DFT results

At the r2SCAN+rVV10 level, Ba3Al2P4 [C2/c] (at 300 K) shows a frequency below which heat is carried (50%) of 32 cm-1 and a frequency below which heat is carried (90%) of 106 cm-1.
According to r2SCAN + spin-orbit coupling, Cu1 K1 O1 [#139] (remark: The undoped crystal's own electrons and holes change the coefficient by 10 μV/K or more up to 10¹⁸ per cm³ at 900 K, and the second set's often at heavier doping and lower temperature too. Those values hang on the gap, and on giving electrons and holes the same relaxation time. r2SCAN usually makes a gap too narrow; The holes are so heavy that they may hop rather than move in bands, which the calculation assumes) has a undoped carriers of each sign (900 K) of 2.4e+16 per cm³.
According to r2SCAN+rVV10, Mg1 S4 Sb2 [#12] (at 300 K) has a frequency below which heat is carried in 100 nm grains (50%) of 54 cm-1 and a frequency below which heat is carried in 100 nm grains (90%) of 170 cm-1.
At the r2SCAN+rVV10 level, Au1 K5 O2 Te1 [#123] shows a vibrational free energy (50 K) of 29 meV/atom, a vibrational free energy (100 K) of 23 meV/atom, a vibrational free energy (200 K) of -1 meV/atom, a vibrational free energy (298 K) of -36 meV/atom, a vibrational free energy (600 K) of -187 meV/atom and a vibrational free energy (1000 K) of -445 meV/atom.
According to r2SCAN+rVV10, Al1 Ba1 Ga1 S4 [#125] has a rms displacement at 298 K (Ba, c) of 0.139 Å, a rms displacement at 298 K (Ba, perpendicular to c) of 0.102 Å, a rms displacement at 298 K (Ga, c) of 0.078 Å, a rms displacement at 298 K (Ga, perpendicular to c) of 0.114 Å, a rms displacement at 298 K (Al, c) of 0.085 Å and a rms displacement at 298 K (Al, perpendicular to c) of 0.107 Å.
At the DFT-r2SCAN level, Al2 Ge1 O4 [#40] shows a largest longitudinal e of 0.70 C/m², a largest longitudinal d of 10.9 pC/N, a largest shear d of 18.9 pC/N, a size of hydrostatic d of 10.5 pC/N, a largest longitudinal g of 176 mV m/N and a largest thickness coupling k2 of 8.9 %.
At the DFT-r2SCAN level, Pb3ZrTi2O9 [Cm] shows a rms displacement along one axis (O, 0 K) of 6.1 pm, a rms displacement along one axis (O, 300 K) of 9.7 pm, a rms displacement along one axis (Ti, 0 K) of 3.9 pm, a rms displacement along one axis (Ti, 300 K) of 7.1 pm, a rms displacement along one axis (Zr, 0 K) of 3.3 pm and a rms displacement along one axis (Zr, 300 K) of 6.7 pm.
At the r2SCAN+rVV10 level, ScPSe2S2 [P-1] shows a highest phonon frequency of 556 cm-1, a highest longitudinal phonon frequency at gamma of 555 cm-1, a mean phonon frequency of 229 cm-1, a Debye temperature of the mean phonon frequency of 439 K, a widest phonon gap of 119 cm-1 and a zero point energy of 42.6 meV/atom.